Relaxed structures from a DFT study of F at the coincidence interface of Cu(111) with two sheets of graphene

They can include metastable forms and reference structures, such as a clean host or a free molecule. Learned potentials proposed many of the starting structures, and made any amorphous part.

A slab (C52Cu84F), relaxed in r2SCAN+rVV10 with the first 38 atoms held:
137
Lattice="7.5521 4.3602 0 -7.5521 4.3602 0 0 0 31.86" pbc="T T F"
C -0.976 0.972 9.832
C 1.734 1.643 9.83
C 3.09 1.979 9.83
C -0.589 2.314 9.825
C 0.766 2.649 9.824
C -2.912 2.985 9.829
C -1.557 3.321 9.824
C 3.477 3.32 9.829
C -5.236 3.655 9.83
C 4.833 3.656 9.832
C -3.881 3.991 9.83
C 1.154 3.991 9.818
C 2.509 4.326 9.824
C -6.204 4.662 9.83
C -1.17 4.662 9.818
C 0.186 4.997 9.815
C 5.22 4.997 9.832
C -3.493 5.333 9.83
C -2.138 5.668 9.824
C 2.897 5.668 9.825
C 4.252 6.003 9.832
C 0.573 6.339 9.818
C 1.929 6.674 9.824
C -1.75 7.01 9.825
C -0.395 7.345 9.824
C -0.008 8.686 9.829
Cu -1.072 1.363 13.087
Cu 1.446 1.365 13.088
Cu -4.851 3.544 13.088
Cu -2.331 3.541 13.09
Cu 0.188 3.544 13.093
Cu 2.705 3.545 13.09
Cu 5.219 3.543 13.087
Cu -3.59 5.722 13.088
Cu -1.074 5.722 13.093
Cu 1.443 5.726 13.093
Cu 3.962 5.725 13.087
Cu 0.183 7.905 13.09
C 0.381 1.24 6.467
C 1.736 1.576 6.467
C -1.943 1.911 6.467
C -0.587 2.247 6.467
C -4.266 2.582 6.467
C -2.911 2.918 6.467
C 2.124 2.917 6.467
C 3.479 3.253 6.467
C -5.235 3.588 6.467
C -0.2 3.588 6.465
C 1.155 3.924 6.466
C 6.19 3.924 6.467
C -2.524 4.259 6.466
C -1.168 4.595 6.465
C 3.867 4.595 6.467
C -4.847 4.93 6.467
C 5.222 4.93 6.468
C -3.492 5.265 6.467
C 1.543 5.265 6.465
C 2.898 5.601 6.467
C -0.781 5.936 6.465
C 0.575 6.272 6.465
C -3.105 6.607 6.467
C -1.749 6.942 6.466
C 0.962 7.613 6.466
C -0.006 8.619 6.467
Cu 0.185 0.638 15.125
Cu -3.592 2.816 15.125
Cu -1.074 2.816 15.126
Cu 1.444 2.817 15.126
Cu 3.961 2.817 15.126
Cu -4.849 4.997 15.124
Cu -2.333 4.995 15.127
Cu 0.184 4.997 15.128
Cu 2.702 4.997 15.126
Cu 5.219 4.997 15.123
Cu -1.074 7.178 15.127
Cu 1.443 7.178 15.127
Cu -2.328 2.093 17.175
Cu 0.189 2.094 17.176
Cu 2.707 2.092 17.177
Cu -6.104 4.274 17.175
Cu -3.588 4.273 17.177
Cu -1.069 4.273 17.178
Cu 1.449 4.273 17.177
Cu 3.966 4.274 17.177
Cu 6.483 4.275 17.176
Cu -2.328 6.453 17.176
Cu 0.19 6.453 17.177
Cu 2.707 6.453 17.176
Cu -1.071 1.368 19.233
Cu 1.446 1.364 19.234
Cu -4.849 3.546 19.234
Cu -2.329 3.547 19.231
Cu 0.191 3.545 19.233
Cu 2.708 3.545 19.232
Cu 5.223 3.546 19.234
Cu -3.587 5.726 19.234
Cu -1.071 5.726 19.234
Cu 1.449 5.725 19.233
Cu 3.965 5.729 19.233
Cu 0.187 7.905 19.233
Cu 0.18 0.636 21.29
Cu -3.588 2.827 21.288
Cu -1.07 2.827 21.288
Cu 1.453 2.815 21.289
Cu 3.967 2.817 21.294
Cu -4.848 4.998 21.289
Cu -2.329 5.003 21.295
Cu 0.189 4.999 21.288
Cu 2.713 4.996 21.289
Cu 5.223 5 21.288
Cu -1.074 7.177 21.296
Cu 1.44 7.174 21.29
Cu -2.325 2.099 23.322
Cu 0.192 2.096 23.322
Cu -6.106 4.272 23.323
Cu 1.454 4.272 23.322
Cu 2.71 6.454 23.322
Cu 2.72 2.087 23.355
Cu -3.585 4.287 23.355
Cu -1.067 4.288 23.354
Cu 3.979 4.268 23.354
Cu 6.474 4.268 23.355
Cu 0.18 6.448 23.355
Cu -2.326 6.454 23.372
Cu -1.061 1.378 25.366
Cu 1.438 1.367 25.366
Cu -4.85 3.538 25.366
Cu -2.327 3.516 25.355
Cu 0.197 3.537 25.366
Cu 2.681 3.563 25.355
Cu 5.228 3.6 25.425
Cu -3.632 5.701 25.428
Cu -1.021 5.703 25.426
Cu 1.462 5.728 25.366
Cu 3.961 5.738 25.366
Cu 0.219 7.924 25.357
F -2.326 6.451 26.834

A slab (C52Cu83F), relaxed in r2SCAN+rVV10 with the first 38 atoms held:
136
Lattice="7.5521 4.3602 0 -7.5521 4.3602 0 0 0 31.86" pbc="T T F"
C -0.976 0.972 9.832
C 1.734 1.643 9.83
C 3.09 1.979 9.83
C -0.589 2.314 9.825
C 0.766 2.649 9.824
C -2.912 2.985 9.829
C -1.557 3.321 9.824
C 3.477 3.32 9.829
C -5.236 3.655 9.83
C 4.833 3.656 9.832
C -3.881 3.991 9.83
C 1.154 3.991 9.818
C 2.509 4.326 9.824
C -6.204 4.662 9.83
C -1.17 4.662 9.818
C 0.186 4.997 9.815
C 5.22 4.997 9.832
C -3.493 5.333 9.83
C -2.138 5.668 9.824
C 2.897 5.668 9.825
C 4.252 6.003 9.832
C 0.573 6.339 9.818
C 1.929 6.674 9.824
C -1.75 7.01 9.825
C -0.395 7.345 9.824
C -0.008 8.686 9.829
Cu -1.072 1.363 13.087
Cu 1.446 1.365 13.088
Cu -4.851 3.544 13.088
Cu -2.331 3.541 13.09
Cu 0.188 3.544 13.093
Cu 2.705 3.545 13.09
Cu 5.219 3.543 13.087
Cu -3.59 5.722 13.088
Cu -1.074 5.722 13.093
Cu 1.443 5.726 13.093
Cu 3.962 5.725 13.087
Cu 0.183 7.905 13.09
C 0.454 1.337 6.467
C 1.809 1.672 6.467
C -1.87 2.007 6.467
C -0.514 2.343 6.466
C -4.194 2.678 6.467
C -2.838 3.014 6.467
C 2.197 3.014 6.466
C 3.552 3.349 6.467
C -5.162 3.685 6.467
C -0.127 3.684 6.465
C 1.228 4.02 6.465
C 6.263 4.02 6.467
C -7.486 4.355 6.467
C -2.451 4.355 6.466
C -1.095 4.691 6.465
C 3.939 4.691 6.467
C -4.775 5.026 6.467
C 5.295 5.026 6.468
C -3.419 5.362 6.467
C 1.616 5.361 6.465
C 2.971 5.697 6.466
C -0.708 6.032 6.465
C 0.648 6.368 6.465
C -3.032 6.703 6.467
C -1.676 7.039 6.466
C 1.035 7.709 6.466
Cu 0.184 0.637 15.125
Cu -3.593 2.816 15.128
Cu -1.076 2.816 15.126
Cu 1.444 2.817 15.125
Cu 3.961 2.816 15.124
Cu -4.851 4.996 15.124
Cu -2.333 4.996 15.126
Cu 0.185 4.996 15.128
Cu 2.703 4.997 15.125
Cu 5.218 4.997 15.123
Cu -1.074 7.177 15.124
Cu 1.444 7.178 15.126
Cu -2.327 2.091 17.178
Cu 0.189 2.092 17.174
Cu 2.706 2.092 17.175
Cu -6.103 4.272 17.178
Cu -3.588 4.273 17.176
Cu -1.071 4.272 17.177
Cu 1.449 4.272 17.176
Cu 3.965 4.273 17.178
Cu 6.481 4.272 17.175
Cu -2.328 6.454 17.175
Cu 0.189 6.453 17.175
Cu 2.704 6.451 17.179
Cu -1.067 1.363 19.236
Cu 1.448 1.366 19.231
Cu -4.845 3.545 19.235
Cu -2.33 3.544 19.234
Cu 0.187 3.544 19.229
Cu 2.705 3.547 19.233
Cu 5.225 3.546 19.233
Cu -3.588 5.727 19.229
Cu -1.071 5.725 19.231
Cu 1.443 5.723 19.237
Cu 3.964 5.727 19.234
Cu 0.189 7.904 19.229
Cu 0.202 0.631 21.295
Cu -3.587 2.819 21.3
Cu -1.074 2.818 21.287
Cu 1.445 2.82 21.286
Cu 3.965 2.828 21.285
Cu -4.84 4.998 21.288
Cu -2.333 4.999 21.287
Cu 0.177 4.991 21.297
Cu 2.707 5.004 21.29
Cu 5.223 5.004 21.288
Cu -1.067 7.18 21.285
Cu 1.452 7.178 21.287
Cu 0.187 2.097 23.318
Cu 2.71 2.097 23.318
Cu 1.459 4.282 23.324
Cu 6.475 4.282 23.323
Cu -2.328 6.457 23.317
Cu 0.196 6.457 23.319
Cu -2.344 2.086 23.369
Cu -6.077 4.26 23.363
Cu -3.586 4.259 23.36
Cu -1.093 4.26 23.363
Cu 3.967 4.307 23.363
Cu 2.725 6.446 23.371
Cu -1.029 1.355 25.332
Cu 2.694 3.547 25.334
Cu 5.237 3.545 25.332
Cu 1.407 5.715 25.334
Cu -3.587 5.776 25.337
Cu 1.45 1.381 25.366
Cu 0.202 3.548 25.363
Cu -4.9 3.555 25.422
Cu -2.273 3.556 25.421
Cu -1.071 5.74 25.365
Cu 0.176 7.908 25.362
F -3.585 2.93 26.697

A slab (C52Cu83), relaxed in r2SCAN+rVV10 with the first 38 atoms held:
135
Lattice="7.5521 4.3602 0 -7.5521 4.3602 0 0 0 31.86" pbc="T T F"
C -0.976 0.973 9.832
C 1.734 1.643 9.829
C 3.09 1.979 9.83
C -0.589 2.314 9.825
C 0.766 2.649 9.824
C -2.913 2.985 9.829
C -1.558 3.321 9.824
C 3.478 3.32 9.829
C -5.236 3.655 9.829
C 4.833 3.656 9.832
C -3.881 3.991 9.83
C 1.154 3.991 9.818
C 2.509 4.326 9.824
C -6.204 4.662 9.83
C -1.17 4.662 9.818
C 0.186 4.997 9.815
C 5.22 4.997 9.832
C -3.494 5.333 9.829
C -2.138 5.669 9.824
C 2.897 5.668 9.825
C 4.252 6.003 9.832
C 0.573 6.339 9.818
C 1.929 6.674 9.824
C -1.75 7.01 9.825
C -0.395 7.345 9.824
C -0.008 8.687 9.829
Cu -1.072 1.363 13.087
Cu 1.446 1.365 13.088
Cu -4.851 3.545 13.088
Cu -2.331 3.542 13.09
Cu 0.188 3.544 13.093
Cu 2.705 3.546 13.09
Cu 5.22 3.543 13.087
Cu -3.59 5.722 13.088
Cu -1.074 5.722 13.093
Cu 1.443 5.726 13.093
Cu 3.961 5.725 13.087
Cu 0.183 7.905 13.09
C -0.039 0.052 6.469
C 0.348 1.394 6.469
C 1.704 1.729 6.469
C -1.976 2.064 6.469
C -0.62 2.4 6.468
C -4.299 2.735 6.469
C -2.944 3.071 6.469
C 2.091 3.071 6.468
C 3.446 3.406 6.469
C -5.268 3.741 6.469
C -0.233 3.741 6.467
C 1.123 4.077 6.467
C 6.157 4.077 6.469
C -2.557 4.412 6.469
C -1.201 4.748 6.468
C 3.834 4.747 6.469
C -4.88 5.083 6.469
C 5.189 5.083 6.47
C -3.525 5.418 6.469
C 1.51 5.418 6.467
C 2.865 5.754 6.469
C -0.814 6.089 6.468
C 0.542 6.425 6.468
C -3.137 6.76 6.469
C -1.782 7.095 6.469
C 0.929 7.766 6.468
Cu 0.186 0.636 15.124
Cu -3.592 2.816 15.125
Cu -1.075 2.815 15.126
Cu 1.444 2.815 15.126
Cu 3.962 2.816 15.125
Cu -4.85 4.996 15.124
Cu -2.334 4.996 15.126
Cu 0.184 4.995 15.128
Cu 2.703 4.996 15.126
Cu 5.22 4.996 15.124
Cu -1.073 7.176 15.125
Cu 1.444 7.177 15.127
Cu -2.328 2.091 17.178
Cu 0.19 2.09 17.175
Cu 2.707 2.093 17.175
Cu -6.102 4.272 17.175
Cu -3.587 4.272 17.176
Cu -1.07 4.272 17.176
Cu 1.449 4.271 17.177
Cu 3.966 4.273 17.178
Cu 6.484 4.271 17.176
Cu -2.327 6.453 17.175
Cu 0.191 6.451 17.175
Cu 2.708 6.451 17.179
Cu -1.072 1.362 19.233
Cu 1.448 1.365 19.23
Cu -4.844 3.544 19.234
Cu -2.33 3.543 19.234
Cu 0.186 3.542 19.229
Cu 2.705 3.546 19.234
Cu 5.225 3.545 19.234
Cu -3.587 5.727 19.228
Cu -1.069 5.724 19.23
Cu 1.449 5.722 19.235
Cu 3.965 5.724 19.24
Cu 0.192 7.903 19.227
Cu 0.192 0.633 21.283
Cu -3.586 2.815 21.299
Cu -1.076 2.813 21.288
Cu 1.444 2.819 21.285
Cu 3.966 2.826 21.288
Cu -4.841 5 21.283
Cu -2.33 5.002 21.283
Cu 0.189 4.993 21.285
Cu 2.71 4.999 21.3
Cu 5.222 4.999 21.299
Cu -1.064 7.18 21.283
Cu 1.456 7.173 21.288
Cu 0.189 2.093 23.326
Cu 2.712 2.095 23.326
Cu -6.099 4.269 23.324
Cu -3.583 4.263 23.335
Cu -1.067 4.268 23.326
Cu 1.459 4.277 23.337
Cu 6.479 4.277 23.335
Cu -2.327 6.455 23.324
Cu 0.196 6.453 23.326
Cu -2.346 2.08 23.377
Cu 3.968 4.297 23.379
Cu 2.732 6.44 23.379
Cu -1.049 1.362 25.345
Cu 2.696 3.527 25.346
Cu 5.239 3.525 25.344
Cu -4.854 3.565 25.343
Cu -2.318 3.562 25.344
Cu 1.429 5.722 25.345
Cu 1.448 1.365 25.376
Cu 0.188 3.542 25.372
Cu -3.584 5.727 25.37
Cu -1.067 5.723 25.376
Cu 0.194 7.903 25.37

A slab (C52Cu84F), relaxed in r2SCAN+rVV10 with the first 38 atoms held:
137
Lattice="7.5521 4.3602 0 -7.5521 4.3602 0 0 0 31.86" pbc="T T F"
C -0.976 0.972 9.832
C 1.734 1.643 9.83
C 3.09 1.979 9.83
C -0.589 2.314 9.825
C 0.766 2.649 9.824
C -2.912 2.985 9.829
C -1.557 3.321 9.824
C 3.477 3.32 9.829
C -5.236 3.655 9.83
C 4.833 3.656 9.832
C -3.881 3.991 9.83
C 1.154 3.991 9.818
C 2.509 4.326 9.824
C -6.204 4.662 9.83
C -1.17 4.662 9.818
C 0.186 4.997 9.815
C 5.22 4.997 9.832
C -3.493 5.333 9.83
C -2.138 5.668 9.824
C 2.897 5.668 9.825
C 4.252 6.003 9.832
C 0.573 6.339 9.818
C 1.929 6.674 9.824
C -1.75 7.01 9.825
C -0.395 7.345 9.824
C -0.008 8.686 9.829
Cu -1.072 1.363 13.087
Cu 1.446 1.365 13.088
Cu -4.851 3.544 13.088
Cu -2.331 3.541 13.09
Cu 0.188 3.544 13.093
Cu 2.705 3.545 13.09
Cu 5.219 3.543 13.087
Cu -3.59 5.722 13.088
Cu -1.074 5.722 13.093
Cu 1.443 5.726 13.093
Cu 3.962 5.725 13.087
Cu 0.183 7.905 13.09
F 0.052 8.633 4.491
C 0.051 8.63 6.006
C 0.443 1.266 6.362
C -1.887 1.923 6.447
C -0.523 2.256 6.444
C -5.182 3.594 6.444
C 6.234 3.931 6.36
C -4.788 4.942 6.447
C -0.723 5.945 6.444
C -1.693 6.959 6.442
C 1.03 7.613 6.36
C 1.787 1.587 6.453
C -4.21 2.592 6.513
C -2.849 2.925 6.496
C 2.178 2.928 6.538
C 3.537 3.263 6.542
C -0.14 3.599 6.512
C 1.213 3.935 6.541
C -2.466 4.27 6.496
C -1.11 4.611 6.495
C 3.926 4.602 6.538
C 5.283 4.934 6.453
C -3.439 5.274 6.496
C 1.602 5.279 6.537
C 2.957 5.612 6.542
C 0.636 6.288 6.451
C -3.047 6.619 6.511
Cu 0.185 0.638 15.124
Cu -3.592 2.817 15.124
Cu -1.074 2.816 15.125
Cu 1.445 2.817 15.126
Cu 3.961 2.816 15.124
Cu -4.85 4.997 15.124
Cu -2.333 4.996 15.126
Cu 0.185 4.997 15.128
Cu 2.703 4.997 15.125
Cu 5.219 4.997 15.123
Cu -1.074 7.177 15.126
Cu 1.443 7.178 15.126
Cu -2.328 2.093 17.175
Cu 0.19 2.093 17.176
Cu 2.708 2.093 17.176
Cu -6.104 4.274 17.176
Cu -3.587 4.273 17.176
Cu -1.069 4.273 17.176
Cu 1.449 4.273 17.176
Cu 3.966 4.273 17.175
Cu 6.483 4.274 17.175
Cu -2.328 6.453 17.176
Cu 0.189 6.454 17.176
Cu 2.707 6.453 17.176
Cu -1.07 1.366 19.232
Cu 1.448 1.366 19.233
Cu -4.846 3.546 19.233
Cu -2.329 3.546 19.233
Cu 0.189 3.546 19.233
Cu 2.707 3.546 19.233
Cu 5.224 3.546 19.232
Cu -3.587 5.726 19.233
Cu -1.07 5.726 19.233
Cu 1.448 5.726 19.233
Cu 3.965 5.726 19.232
Cu 0.189 7.907 19.233
Cu 0.189 0.64 21.29
Cu -3.587 2.82 21.29
Cu -1.07 2.82 21.29
Cu 1.448 2.82 21.29
Cu 3.965 2.82 21.29
Cu -4.846 5 21.29
Cu -2.329 5 21.29
Cu 0.189 5 21.29
Cu 2.706 5 21.29
Cu 5.223 5 21.289
Cu -1.07 7.18 21.29
Cu 1.447 7.18 21.29
Cu -2.324 2.096 23.341
Cu 0.194 2.096 23.341
Cu 2.711 2.096 23.341
Cu -6.1 4.276 23.341
Cu -3.583 4.276 23.341
Cu -1.065 4.276 23.341
Cu 1.452 4.276 23.341
Cu 3.97 4.276 23.341
Cu 6.487 4.276 23.341
Cu -2.324 6.456 23.341
Cu 0.193 6.456 23.341
Cu 2.711 6.456 23.341
Cu -1.066 1.369 25.379
Cu 1.451 1.369 25.38
Cu -4.842 3.549 25.379
Cu -2.325 3.549 25.379
Cu 0.193 3.549 25.38
Cu 2.71 3.549 25.379
Cu 5.227 3.549 25.379
Cu -3.584 5.729 25.38
Cu -1.066 5.729 25.38
Cu 1.451 5.729 25.379
Cu 3.969 5.729 25.379
Cu 0.193 7.909 25.38

A slab (C52Cu84), relaxed in r2SCAN+rVV10 with the first 38 atoms held:
136
Lattice="7.5521 4.3602 0 -7.5521 4.3602 0 0 0 31.86" pbc="T T F"
C -0.976 0.972 9.832
C 1.734 1.643 9.83
C 3.09 1.979 9.83
C -0.589 2.314 9.825
C 0.766 2.649 9.824
C -2.912 2.985 9.829
C -1.557 3.321 9.824
C 3.477 3.32 9.829
C -5.236 3.655 9.83
C 4.833 3.656 9.832
C -3.881 3.991 9.83
C 1.154 3.991 9.818
C 2.509 4.326 9.824
C -6.204 4.662 9.83
C -1.17 4.662 9.818
C 0.186 4.997 9.815
C 5.22 4.997 9.832
C -3.493 5.333 9.83
C -2.138 5.668 9.824
C 2.897 5.668 9.825
C 4.252 6.003 9.832
C 0.573 6.339 9.818
C 1.929 6.674 9.824
C -1.75 7.01 9.825
C -0.395 7.345 9.824
C -0.008 8.686 9.829
Cu -1.072 1.363 13.087
Cu 1.446 1.365 13.088
Cu -4.851 3.544 13.088
Cu -2.331 3.541 13.09
Cu 0.188 3.544 13.093
Cu 2.705 3.545 13.09
Cu 5.219 3.543 13.087
Cu -3.59 5.722 13.088
Cu -1.074 5.722 13.093
Cu 1.443 5.726 13.093
Cu 3.962 5.725 13.087
Cu 0.183 7.905 13.09
C 0.092 1.164 6.459
C 1.448 1.499 6.46
C -2.231 1.834 6.46
C -0.876 2.17 6.46
C -3.2 2.841 6.461
C 1.835 2.841 6.459
C 3.191 3.176 6.46
C -5.523 3.512 6.46
C -0.488 3.512 6.458
C 0.867 3.847 6.458
C 5.902 3.847 6.459
C -2.812 4.182 6.46
C -1.457 4.518 6.459
C 3.578 4.518 6.459
C -5.136 4.853 6.46
C 4.934 4.853 6.46
C -3.781 5.188 6.46
C 1.254 5.189 6.458
C 2.61 5.524 6.46
C -1.069 5.859 6.458
C 0.286 6.195 6.458
C -3.393 6.53 6.46
C -2.038 6.865 6.459
C 2.997 6.866 6.46
C 0.673 7.537 6.459
C -0.295 8.543 6.46
Cu 0.185 0.637 15.126
Cu -3.592 2.817 15.126
Cu -1.074 2.816 15.126
Cu 1.445 2.817 15.127
Cu 3.962 2.816 15.126
Cu -4.85 4.997 15.126
Cu -2.333 4.996 15.127
Cu 0.185 4.997 15.129
Cu 2.703 4.997 15.127
Cu 5.22 4.997 15.124
Cu -1.074 7.178 15.127
Cu 1.443 7.178 15.127
Cu -2.327 2.093 17.176
Cu 0.19 2.093 17.177
Cu 2.708 2.094 17.177
Cu -6.104 4.274 17.177
Cu -3.587 4.273 17.177
Cu -1.069 4.273 17.178
Cu 1.449 4.273 17.177
Cu 3.966 4.273 17.176
Cu 6.483 4.274 17.176
Cu -2.328 6.453 17.177
Cu 0.19 6.454 17.177
Cu 2.707 6.453 17.177
Cu -1.07 1.366 19.233
Cu 1.448 1.366 19.233
Cu -4.846 3.546 19.234
Cu -2.329 3.546 19.234
Cu 0.189 3.545 19.234
Cu 2.706 3.546 19.234
Cu 5.223 3.546 19.233
Cu -3.587 5.726 19.233
Cu -1.07 5.726 19.233
Cu 1.447 5.726 19.234
Cu 3.965 5.726 19.233
Cu 0.189 7.907 19.234
Cu 0.189 0.639 21.291
Cu -3.587 2.819 21.291
Cu -1.07 2.819 21.291
Cu 1.448 2.819 21.291
Cu 3.965 2.819 21.291
Cu -4.846 4.999 21.291
Cu -2.328 5 21.291
Cu 0.189 4.999 21.29
Cu 2.707 5 21.291
Cu 5.223 4.999 21.29
Cu -1.07 7.18 21.291
Cu 1.448 7.179 21.291
Cu -2.324 2.095 23.342
Cu 0.193 2.096 23.343
Cu 2.711 2.095 23.342
Cu -6.1 4.276 23.342
Cu -3.582 4.276 23.341
Cu -1.065 4.276 23.342
Cu 1.453 4.276 23.341
Cu 3.97 4.276 23.342
Cu 6.487 4.276 23.342
Cu -2.323 6.456 23.343
Cu 0.193 6.456 23.342
Cu 2.711 6.456 23.343
Cu -1.066 1.368 25.38
Cu 1.452 1.368 25.38
Cu -4.842 3.549 25.38
Cu -2.326 3.548 25.379
Cu 0.193 3.548 25.382
Cu 2.711 3.547 25.379
Cu 5.228 3.549 25.38
Cu -3.584 5.728 25.38
Cu -1.067 5.729 25.382
Cu 1.453 5.729 25.382
Cu 3.969 5.729 25.38
Cu 0.193 7.91 25.379
